## hexagonal ZrWSe2Te2 (P-6m2)
DFT-HSE06 results
computed band gap: 0.00 eV

## Na2YBiTe3Se (Pm)
DFT-HSE06 results
computed band gap: 2.14 eV